First-principles data

When rhombohedral chromium(III) sulfide is calculated with r²SCAN+rVV10, the electron effective mass is 1.03 m_e.